DFT results

N-Nb₂O₅ (space group C2/m, No. 12) by r²SCAN+SOC → calculated band gap 2.3 eV [experiment: Nb2O5 (phase not stated): band gap 3.4 eV (n-type)]
monoclinic C₂CuN₂Se₂ (space group C2/m, No. 12), under 0.5 GPa by r²SCAN+D4 → calculated band gap 0.0 eV
orthorhombic Zn-Ga compound ZnGa₅ (space group Cmmm, No. 65) by vdW-DF3-opt1 → near-Fermi-level density of states (DOS, window half-width ≈ 0.2 eV) 0.352 states/eV per atom
monoclinic Rb₂SrSn₂Se₄ (rubidium strontium tin selenide) (space group C2/m, No. 12), same cell size and shape as Rb₂SrSn₂S₄ by HSE06 → calculated band gap 1.1 eV
cubic YC (yttrium carbide) (space group F4̄3m, No. 216) by r2SCAN → near-Fermi-level density of states (DOS, window half-width ≈ 0.2 eV) 1.036 states/eV per atom, Fermi-surface average of v_F 3.538 10⁵ m/s, E − E(Cmcm) 431.3 meV atom⁻¹
cubic Ag₂HfSeO₆ (space group Fm3̄m, No. 225) by r²SCANh → calculated lowest direct bandgap 2.921 eV
orthorhombic Cd₃HgS₃Se (space group Amm2, No. 38) by r2SCAN → calculated lowest direct bandgap 0.779 eV
MoPtGe (space group Pnma) by HSE03+SOC → calculated band gap 0.0 eV